Calculations on kesterite-type CZGS with r2SCANh yield a formation enthalpy of -0.61 eV atom⁻¹.
With r2SCAN+rVV10, we obtain for Cs20Li2Ag8BiTa9Te40 (F222) a formation enthalpy of -0.81 eV atom⁻¹.
Calculations on SiTe2 (I-42d) with r2SCAN+rVV10 yield a formation enthalpy of -0.08 eV atom⁻¹.
Calculations on Th4HfGe3 (I4/mcm) with PBEsol yield a formation enthalpy of -0.59 eV atom⁻¹.
With HSE06+D3, we obtain for thorium(II) chloride (ThCl2) (P6_3/mmc) a formation enthalpy of -1.99 eV atom⁻¹.
With r2SCAN, we obtain for Th6Pd16In7 (Fm-3m) a formation enthalpy of -0.74 eV atom⁻¹.
Calculations on GaNbSi22O48 (P1) with r2SCAN+rVV10 yield a formation enthalpy of -2.99 eV atom⁻¹.
With r2SCAN, we obtain for Na3LiMg(SO4)3 (Ia-3) a formation enthalpy of -2.00 eV atom⁻¹.